Compound; Space group; Method; Alloy formation enthalpy from the R3m parent compounds Sb2Sc2Se3Te3 and Sb2Bi2Se3Te3 [meV/atom]
Sb2ScBiSe3Te3; Pm; HSE06+D3; -8.333